Q: What does r2SCAN give for Li2ZnSn2 (I41/amd)?
A: The density of states at the Fermi level with spin-orbit coupling is 0.09 per eV per atom.

Task: estimate the HSE06 result for tetragonal KZn2AcF8 (potassium zinc actinium fluoride) (I-4, no. 82).
Answer: calculated bandgap energy 7.59 eV

Q: What does HSE06 give for orthorhombic NdUBr6 (neodymium uranium bromide) (Amm2, no. 38) (remark: 4f levels left out)?
A: The calculated minimum vertical gap between the valence and conduction bands is 1.76 eV.

Task: estimate the r2SCAN result for tetragonal Sr-Rh-Pt-Ga compound SrRhPtGa2 (I-4m2, no. 119).
Answer: hyperbolic window width 0.00 eV and avg. Im ε_inter for λ from 800 to 2500 nm 27

Task: estimate the HSE06 result for Zr2Pd2InBi (I-42d).
Answer: calculated minimum vertical gap between the valence and conduction bands 0.58 eV, bandgap calculated with spin–orbit coupling (SOC) 0.54 eV and calculated minimum direct band gap with spin-orbit coupling 0.54 eV

Task: estimate the HSE06 result for trigonal LiPbUCl6 (lithium lead uranium chloride) (P-31c, no. 163).
Answer: magnitude of the largest U magnetic moment within atomic spheres 2.71 Bohr magnetons

Task: estimate the r²SCAN+rVV10 result for triclinic AuZrF6 (gold zirconium fluoride) (P-1, no. 2).
Answer: incompressibility 33 GPa

Q: What does r²SCAN+rVV10 shifted to the HSE06 gap give for rhombohedral RbNdSeS (R3m, no. 160)?
A: The n(0) is 2.22, the optical permittivity ε_opt is 4.93, the optical constant n at 589 nm is 2.35, the birefringence in the long-wavelength limit is 0.114, the refractive-index anisotropy at 589 nm is 0.155 and the Abbe number Vd is 11.

Q: What does r²SCAN+rVV10 shifted to the HSE06 gap give for RbYCuBr5 (C2/c)?
A: The direct absorption onset at α = 1 μm⁻¹ is 3.66 eV, the calculated absorption onset relative to the band gap is 0.07 eV, the direct absorption onset at α = 10 μm⁻¹ is 4.08 eV, the 589 nm absorption coefficient due to k-conserving transitions is 0.00 per μm and the maximum theoretical PV efficiency for a 0.5-micrometer-thick absorber (direct absorption only) is 0.7 %.

Q: What does r²SCAN+rVV10 give for orthorhombic RbBa2Cl5 (rubidium barium chloride) (Immm, no. 71)?
A: The cell volume per atom is 33.9 Å3/atom.

Task: estimate the r2SCAN result for hexagonal Sc-Ni compound ScNi7 (P-6m2, no. 187).
Answer: average Bader charge of Sc 1.47 e and average Bader charge of Ni -0.21 e

Task: estimate the r2SCAN result for monoclinic Mn4Se3S2 (C2/m, no. 12).
Answer: formation energy -0.88 eV/atom

Q: What does r²SCAN+rVV10 give for orthorhombic RbLiNpS3 (rubidium lithium neptunium sulfide) (Cmcm, no. 63)?
A: The magnitude of the spin contribution to the neptunium magnetic moment in the presence of SOC is 2.77 Bohr magnetons.

Task: estimate the r2SCAN result for triclinic Ti-Ni-Pt compound Ti6Ni5Pt (P-1, no. 2).
Answer: electronic DOS at the Fermi energy 0.79 per eV per atom

Q: What does r²SCAN+U give for monoclinic Li2CoSnO4 (lithium cobalt tin oxide) (P2/m, no. 10)?
A: The magnitude of the spin contribution to the cobalt magnetic moment in the presence of SOC is 2.60 Bohr magnetons.

Task: estimate the r2SCAN result for K2(AsF6)F2 (C2/m).
Answer: formation energy -2.45 eV/atom

Task: estimate the HSE06 result for tetragonal Ag5(PO4)Te (P4/nmm, no. 129).
Answer: calculated bandgap energy 1.38 eV

Task: estimate the r2SCAN result for hexagonal Sr5O(AsO4)3 (P63/m, no. 176).
Answer: formation energy relative to the convex hull 21 meV/atom, cohesive energy per atom 5.06 eV/atom and volumetric mass density 4.45 g/cc

Q: What does r2SCAN give for tetragonal NdCo9Si4 (neodymium cobalt silicide) (I4/mcm, no. 140)?
A: The neodymium 5d density of states at the Fermi energy per eV per neodymium atom is 0.37, the cobalt 3d density of states at the Fermi energy per eV per cobalt atom is 0.38 and the silicon 3p density of states at the Fermi energy per eV per silicon atom is 0.22.

Q: What does r²SCAN+U give for tetragonal Na3NpF8 (sodium neptunium fluoride) (I4/mmm, no. 139)?
A: The magnetization M is 0.17 μ_B/atom.

Task: estimate the r2SCAN result for monoclinic Hf-Cu-Ga compound Hf3Cu2Ga4 (C2/m, no. 12).
Answer: free-carrier plasma frequency 3.75 eV, square root of the mean-square Fermi velocity 4.86 ×10⁵ m/s, ρλ 17.9 ×10⁻¹⁶ Ω m², plasma frequency along the direction where it is lowest 3.01 eV, max. plasma freq. 4.64 eV and ρλ along the most favorable axis 13.1 ×10⁻¹⁶ Ω m²

Q: What does r2SCAN give for rhombohedral MnFeN2 (manganese iron nitride) (R3m, no. 160)?
A: The interband part of Im ε(ω) at a photon energy of 0.5 eV is 39, the interband part of Im ε(ω) at a photon energy of 0.75 eV is 29, the interband part of Im ε(ω) at a photon energy of 1 eV is 27, the interband part of Im ε(ω) at a photon energy of 1.25 eV is 18, the interband part of Im ε(ω) at a photon energy of 1.5 eV is 18 and the interband part of Im ε(ω) at a photon energy of 2 eV is 16.

Q: What does r2SCAN give for hexagonal V-W-Rh compound VWRh6 (P-6m2, no. 187)?
A: The interband part of Im ε(ω) at a photon energy of 3 eV is 33 and the interband part of Im ε(ω) at a photon energy of 5 eV is 8.8.

Q: What does r2SCAN give for orthorhombic Ta2NbP (tantalum niobium phosphide) (Cmcm, no. 63)?
A: The Vzz(Ta) is -13.2 ×10²¹ V/m², the tantalum electric field gradient (EFG) asymmetry parameter is 0.38, the unsigned quadrupole coupling constant (QCC) of Ta is 1008 MHz, the highest Ta NQR frequency is 213 MHz, the Vzz(Nb) is 4.96 ×10²¹ V/m² and the niobium electric field gradient (EFG) asymmetry parameter is 0.63.

Q: What does r2SCAN give for cubic Er3Au3Sb4 (erbium gold antimonide) (I-43d, no. 220)?
A: The formation energy is -0.90 eV/atom.

Q: What does r²SCAN+rVV10 give for orthorhombic Ce-Th-Bi compound CeTh3Bi4 (Cmmm, no. 65)?
A: The ρ × λ (worst axis) is 20.0 ×10⁻¹⁶ Ω m² and the current spin polarisation P is -7 %.

Task: estimate the r2SCAN result for Rb3H2I3 (P-1).
Answer: band gap Eg neglecting spin-orbit coupling (r2SCAN) 4.47 eV

Q: What does r²SCAN+rVV10 give for tetragonal Fr4HfPo4 (I-42m, no. 121)?
A: The 5d-projected electron count per Hf site in the occupied bands is 2.8, the normalized first moment of the occupied Hf 5d projected density of states about the VBM is -1.24 eV, the 6p-projected electron count per Po site in the occupied bands is 4.9 and the normalized first moment of the occupied Po 6p projected density of states about the VBM is -0.92 eV.

Task: estimate the HSE06 result for trigonal KCaUCl6 (potassium calcium uranium chloride) (P-31c, no. 163).
Answer: magnitude of the largest U magnetic moment within atomic spheres 2.72 Bohr magnetons

Q: What does r2SCAN give for tetragonal Ba-Co-Sn compound BaCo4Sn6 (I-42m, no. 121)?
A: The 5p-projected electron count per Sn site in the occupied bands is 2.8 and the DOS-weighted average of E − EF over occupied Sn 5p states is -3.37 eV.

Task: estimate the r2SCAN result for SnSiO3 (P2/c).
Answer: calculated minimum direct band gap with spin-orbit coupling 2.82 eV

Task: estimate the r2SCAN result for tetragonal Zr-Ta-W compound ZrTa2W (P4/mmm, no. 123).
Answer: lightness (L*) 79, colour parameter a* 1, b* value 3 and chroma (C*ab) 3